Calculated properties

formula	symmetry	theory	result	measured
Y2Rh3Ge	P63/mmc	r2SCAN	volume 18 Å³ per atom	-
MnNiCuGe	#216	r2SCAN	net magnetic moment 1.0 μB per atom	-
TiCl₃ (titanium trichloride)	#62	PBE	density 2.31 g/cm³; energy above competing phases 189 meV/atom; cohesive energy 3.88 eV/atom; states at Fermi level 0.50 per eV per atom	TiCl3 (hexagonal): density 2.64 g/cm³ (298 K); TiCl3 (phase not stated): cohesive energy 3.93 eV per atom (heats of formation)
CsLaCuTe3	C2/m	r²SCAN+rVV10	volume 35 Å³ per atom	-